C₃GeSi₄ (Pm), strained +1.2% in shear between [100] and [010]
functional: LDA
density of states within about 0.2 eV of the Fermi level: 0.125 states/eV per atom

Ga2As2Se3Te3 (P2/m), +1% uniaxial strain along [010]
functional: HSE06
density of states within about 0.2 eV of the Fermi level: 0.218 states/eV per atom

Al₄LuNb₂ (I4/mmm), (001) biaxial strain, ε = +1%
functional: r²SCAN+SOC
density of states within about 0.2 eV of the Fermi level: 0.450 states/eV per atom
energy relative to the unstrained cell: 3.054 meV/atom
mean in-plane stress, positive in tension: 2.571 GPa

Hf₂O₈PbZr (P4̄2m)
functional: AM05
volume: 11.3 Å³ per atom

MnSn₂ (P4/mmm)
functional: r2SCAN
remark: not the ground state; doubtful
shear modulus (Hill average): 15.86 GPa
Young's modulus (Hill average): 43.08 GPa
elastic constant C11: 74.91 GPa
elastic constant C12: 30.82 GPa
elastic constant C13: 40.94 GPa
elastic constant C33: 85.49 GPa

AlGaHf₂Rh₂ (P6̄m2)
functional: optPBE-vdW
volume: 16.7 Å³ per atom

Ge3Si2C (P3m1), at 4 GPa
functional: r2SCAN
calculated band gap: 0.00 eV

Pd₂YZn₃ (P6/mmm)
functional: vdW-DF-cx
density of states within about 0.2 eV of the Fermi level: 0.534 states/eV per atom

Mo₂NbTa (Pmmm), (010) biaxial strain, ε = -2%
functional: PBEsol
volume: 16.0 Å³ per atom

TiNBr (R-3m), +0.75% biaxial strain in the (0001) plane
functional: r²SCAN+rVV10
calculated smallest direct gap: 1.476 eV

Ir₈Pt (I4/mmm)
functional: PBEsol
density of states within about 0.2 eV of the Fermi level: 0.977 states/eV per atom
shear modulus (Hill average): 222.4 GPa
Young's modulus (Hill average): 556.9 GPa
elastic constant C11: 688.5 GPa
elastic constant C12: 181.0 GPa
elastic constant C13: 252.6 GPa

CoFe₇ (I4/mmm)
functional: PBEsol
bulk modulus: 205 GPa